Calculations on a defect pair of a beryllium dopant on a silicon site and a chlorine dopant on a carbon site in 4H-SiC (4H host, defect charge +1, C site (C–Si 4 × 1.89 Å) and Si site (Si–C 4 × 1.89–1.90 Å)) with r²SCAN (remark: such values missed their lab check) yield a ΔEB(Si 2p) relative to the perfect crystal (initial state, mean of 2 atoms 3.5 Å from the defect centre) of -0.01 eV, a ΔEB(Si 2p) relative to the perfect crystal (initial state, mean of 2 atoms 3.7 Å from the defect centre) of -0.01 eV and a ΔEB(C 1s) relative to the perfect crystal (initial state, mean of 3 atoms 4.1 Å from the defect centre) of 0.74 eV.